First-principles data

r2SCAN+rVV10 run on Fm-3m Cu(110) on I-42d CdSnAs2(110), fit 3 finished: shortest interfacial contact distance = 2.33 angstrom, interface dipole potential = -0.243 eV
r2SCAN+rVV10 run on film of PtSb(10-11) [P63/mmc] on ScPdSb(100) [F-43m] finished: shortest interfacial contact distance = 2.57 angstrom, interface dipole potential = 1.08 eV
r2SCAN+rVV10 run on film of IrO2(100) [P42/mnm] on AlP(110) [F-43m] finished: shortest interfacial contact distance = 1.68 angstrom, interface dipole potential = 0.771 eV
r2SCAN+rVV10 run on film of ScAl3(110) [Pm-3m] on ZnSe(110) [F-43m] finished: shortest interfacial contact distance = 2.49 angstrom, interface dipole potential = -1.20 eV
r2SCAN+rVV10 run on film of Sc2C(0001) [P-3m1] on Y2Si2O7(110) [C2/m] finished: shortest interfacial contact distance = 2.15 angstrom, interface dipole potential = 2.12 eV
r2SCAN+rVV10 run on film of SmSF(001) [P4/nmm] on Ge(100) [Fd-3m] finished: shortest interfacial contact distance = 2.54 angstrom, interface dipole potential = -0.217 eV
r2SCAN+rVV10 run on I-4 InPS4(100) on P3221 SiO2(10-10) finished: shortest interfacial contact distance = 1.56 angstrom
r2SCAN+rVV10 run on Fm-3m Au(111) on C2/c CaGa4O7(110) finished: shortest interfacial contact distance = 2.21 angstrom, interface dipole potential = -0.0219 eV
r2SCAN+rVV10 run on film of PtIn2(110) [Fm-3m] on Rb2PtS2(011) [Immm] finished: shortest interfacial contact distance = 3.01 angstrom, interface dipole potential = 2.09 eV
r2SCAN+rVV10 run on film of C(110) [Fd-3m] on SrCO3(101) [Pnma], coincidence cell 3 finished: shortest interfacial contact distance = 1.49 angstrom
r2SCAN+rVV10 run on film of WN(0001) [P-6m2] on CaMg2Sb2(0001) [P-3m1], coincidence cell 2 finished: shortest interfacial contact distance = 2.75 angstrom, interface dipole potential = 2.39 eV
r2SCAN+rVV10 run on film of PrH2(111) [Fm-3m] on KNdTe2(10-14) [R-3m] finished: shortest interfacial contact distance = 2.40 angstrom, interface dipole potential = -0.318 eV
r2SCAN+rVV10 run on film of HoMg(110) [Pm-3m] on Cu2GeS3(010) [Cc] finished: shortest interfacial contact distance = 2.61 angstrom, interface dipole potential = -0.969 eV
r2SCAN+rVV10 run on film of Ag(100) [Fm-3m] on SrZn2P2(0001) [P-3m1] finished: shortest interfacial contact distance = 2.55 angstrom, interface dipole potential = 0.168 eV
r2SCAN+rVV10 run on film of Nb(110) [Im-3m] on MgF2(110) [P42/mnm] finished: shortest interfacial contact distance = 2.16 angstrom, interface dipole potential = 0.545 eV
r2SCAN+rVV10 run on film of TiAlN2(001) [P4/mmm] [rock salt (100)] on PbF2(111) [Fm-3m] finished: shortest interfacial contact distance = 1.71 angstrom, interface dipole potential = -0.591 eV
r2SCAN+rVV10 run on film of Cu(110) [Fm-3m] on CdGeAs2(110) [I-42d], coincidence cell 2 finished: shortest interfacial contact distance = 2.31 angstrom, interface dipole potential = -0.116 eV
r2SCAN+rVV10 run on R-3c Zr3O(0001) on P-3m1 MgBr2(0001), fit 2 finished: shortest interfacial contact distance = 3.27 angstrom, interface dipole potential = 1.25 eV
r2SCAN+rVV10 run on film of Ag(110) [Fm-3m] on MgSiAs2(101) [I-42d] finished: shortest interfacial contact distance = 2.61 angstrom, interface dipole potential = -0.0759 eV
r2SCAN+rVV10 run on Fm-3m Pt(111) on R-3m B6O(0001) finished: shortest interfacial contact distance = 2.05 angstrom, interface dipole potential = 0.325 eV
r2SCAN+rVV10 run on film of Ti3B4(001) [Immm] on YNiBi(110) [F-43m] finished: shortest interfacial contact distance = 2.17 angstrom, interface dipole potential = 0.208 eV
r2SCAN+rVV10 run on Fm-3m Cu(111) on I-42d SiO2(101) finished: shortest interfacial contact distance = 2.00 angstrom, interface dipole potential = -0.389 eV
r2SCAN+rVV10 run on film of BaNbO3(110) [Pm-3m] on BiScO3(010) [Cc] finished: shortest interfacial contact distance = 1.88 angstrom
r2SCAN+rVV10 run on film of Ni3Sn4(100) [C2/m] on YScO3(100) [Pnma] finished: shortest interfacial contact distance = 1.85 angstrom, interface dipole potential = 0.812 eV
r2SCAN+rVV10 run on film of TaN(10-10) [P-62m] on BaZnO2(0001) [P3121] finished: shortest interfacial contact distance = 2.04 angstrom, interface dipole potential = 1.43 eV
r2SCAN+rVV10 run on film of PtTe2(0001) [P-3m1] on ZrTe(10-11) [P-6m2] finished: shortest interfacial contact distance = 2.82 angstrom
r2SCAN+rVV10 run on film of Zr(0001) [P63/mmc] on GaSe(0001) [P-6m2] finished: shortest interfacial contact distance = 2.58 angstrom, interface dipole potential = -0.594 eV
r2SCAN+rVV10 run on film of Au(100) [Fm-3m] on Sr2TiO4(001) [I4/mmm] finished: shortest interfacial contact distance = 2.36 angstrom, interface dipole potential = 2.23 eV
r2SCAN+rVV10 run on film of Cr3C2(001) [Pnma] on ZnS(110) [F-43m] finished: shortest interfacial contact distance = 2.24 angstrom, interface dipole potential = 0.683 eV
r2SCAN+rVV10 run on Fm-3m Au(111) on Pnnm InS(010) finished: shortest interfacial contact distance = 2.44 angstrom, interface dipole potential = -0.896 eV
r2SCAN+rVV10 run on film of La(0001) [P63/mmc] on MoS2(0001) [R3m] finished: shortest interfacial contact distance = 2.89 angstrom, interface dipole potential = -1.43 eV
r2SCAN+rVV10 run on film of Cu(110) [Fm-3m] on Cu3AsS4(010) [Pmn21] finished: shortest interfacial contact distance = 2.20 angstrom, interface dipole potential = -0.539 eV